DFT results

[DFT-r2SCAN] Sc₁₇Ir₆WO₃₆ [P1, #1] (remark: the magnetic order is undecided): net spin moment = 0.1 Bohr magnetons per atom
[DFT-PBEsol] W₂₃Rh₄₈Si [Pm, #6]: net spin moment = 0.0 Bohr magnetons per atom
[DFT-r2SCAN] Th₂C [Fd3̄m, #227] (remark: the magnetic order is undecided): net spin moment = 0.2 Bohr magnetons per atom
[DFT-r2SCAN] Sc₃₁InO₃₂(O₂)₁₆ [Cm, #8]: net spin moment = 0.0 Bohr magnetons per atom